Simulation summary

1. amorphous-phase InGaZnO4, In atom (bonded to 4 O at 2.00 to 2.22 Å), quenched structure 8, no defects: r2SCAN with semicore states (remark: such values missed their lab check, which had only other elements; a learned potential made the glass) ¹¹⁵In quadrupole coupling C_Q (eQV_zz/h) -362 MHz